First-principles data

1. Sr-Ag-Ga-Sn compound SrAg₂GaSn (Imm2, orthorhombic): r2SCAN+SOC density of states N(E) averaged over approximately E_F ± 0.4 eV 0.398 states/eV per atom
2. Pd-Au-In compound Pd₂Au₃In₂ (C2/m, monoclinic), (100)-oriented surface, slab thickness = 8.6 Å: PBEsol work function φ 4.69 eV
3. HgB4O7 (Pmn21), Ga substituting for Hg, 1 in 4: MACE-MPA-0 (machine-learned potential) substitution energy -1.90 eV
4. AlInBP₃ (P3m1, trigonal), (112̄0)-oriented surface, slab thickness = 3.7 Å: LDA electron affinity 4.28 eV
5. calcium magnesium vanadium oxide (Ca₂MgV₂O₈) (R3̄m, rhombohedral): r2SCAN enthalpy of formation -2.92 eV per atom
6. vanadium sulfide (VS) (P6̄m2, hexagonal): r2SCAN density of states N(E) averaged over approximately E_F ± 0.4 eV 0.689 states/eV per atom
7. MgZnO2 (Pna21), (100) surface, 8.5 Å film: PBEsol ionization potential 5.63 eV
8. strontium palladium tin arsenide (Sr₂Pd₄Sn₃As) (P4̄m2, tetragonal), neutral point defect V_Sn (5-fold site), cell size N_atoms = 30: PBEsol density of states N(E) averaged over approximately E_F ± 0.4 eV 0.474 states/eV per atom
9. CoLiCs₂C₆N₆ (Fm3̄m, cubic), neutral point defect N_C, cell size N_atoms = 32: HSE06 computed largest energy gap near the Fermi level 3.122 eV, computed E_gap (HOMO-LUMO) 3.122 eV, cell spin magnetic moment 1 μ_B, highest spin magnetic moment among all atomic sites 0.758 μ_B
10. rubidium cadmium indium iodide (RbCdInI₆) (P312, trigonal): DD-RSH-CAM computed bandgap 3.60 eV
11. Ru2Co (P-3m1): LDA enthalpy of formation 0.18 eV per atom
12. Ag-Al compound Ag₂Al₃ (R3̄m, rhombohedral): r2SCAN density of states N(E) averaged over approximately E_F ± 0.2 eV 0.311 states/eV per atom